Simulation summary

compound  symmetry  method  remark  result
Ba₃MgIrO₆  No. 167  r2SCAN meta-GGA  -  bulk modulus B0 109 GPa
CdGa₂Cl₄  No. 55  r²SCAN+rVV10 shifted to the HSE06 gap  -  refractive index n along [100] at λ = 589 nm 2.15; refractive index nb at 589 nm 2.09; refractive index along the c axis at 589 nm 2.15
antiperovskite Co3SnC  Pm-3m  r2SCAN meta-GGA  -  interband contribution to ε2 at 0.5 eV 43; interband contribution to ε2 at 0.75 eV 26; interband contribution to ε2 at 1 eV 21; interband contribution to ε2 at 1.25 eV 17; interband contribution to ε2 at 1.5 eV 25; interband contribution to ε2 at 2 eV 11
V2Co3Pt3  Pmmm  r2SCAN meta-GGA  -  C44 174 GPa; C55 152 GPa; C66 154 GPa
Co₃NiSi₄  No. 146  r2SCAN meta-GGA  metallic, and in good metals electrons carry most of the heat  κel at room temperature from the Wiedemann–Franz relation 26 W/(m K); Pugh's ductility index (B/G) 2.00; compressional wave velocity 7.65 km/s; transverse speed of sound 4.19 km/s; mean acoustic wave velocity 4.67 km/s; θD 633 K; minimum lattice thermal conductivity κ_min 1.8 W/(m K)
TiTaMo2  Fm-3m  r2SCAN meta-GGA  -  CIE L* 76; color coordinate a* 1; b* -1; CIE 1976 a,b chroma 2
LaRhZnSi₂  No. 119  r2SCAN meta-GGA  -  Zn-site Vzz -0.71 ×10²¹ V/m²; asymmetry parameter of the electric field gradient at Zn 0.00; size of the Zn NMR quadrupolar coupling CQ 2.11 MHz; maximum zinc nuclear quadrupole resonance (NQR) frequency 0.633 MHz; Si-site Vzz 1.97 ×10²¹ V/m²; asymmetry parameter of the electric field gradient at Si 0.85
YSc₂Al₆  No. 191  r2SCAN meta-GGA  metallic, and in good metals electrons carry most of the heat  Pugh's ductility index (B/G) 1.20; compressional wave velocity 7.42 km/s; transverse speed of sound 4.66 km/s; mean acoustic wave velocity 5.13 km/s; θD 572 K; minimum lattice thermal conductivity κ_min 1.3 W/(m K)